{"formula": "Tl6TaNbS4Se4", "sg": "Cmm2", "xc": "WC", "remark": "doubtful: it includes the strain energy of another functional's geometry", "alloy formation enthalpy from the Fmm2 parent compounds Tl₃NbS₂Se₂ and Tl₃TaS₂Se₂ [meV atom⁻¹]": -0.152}